Zn2GeTe3 (P3m1) by DFT-LDA (remark: without LO-TO splitting) -> highest optical phonon frequency at Γ 201 cm^-1
Sc₂Te₃, 2D sheet, -2% uniaxial strain along the shortest lattice vector by HSE06 hybrid DFT -> calculated minimum direct energy gap 1.823 eV